Compound & Space group & Method & Result \\
\hline
LaMnNP & P4/nmm & DFT (LDA) & density of states within about 0.2 eV of the Fermi level 0.561 states/eV per atom; spin polarisation near the Fermi level 5.19 %; largest spin moment on one atom 0.398 μB \\
Fe$_{5}$Si & P4/mmm & r2SCAN+rVV10 & volume 11.4 Å³/atom \\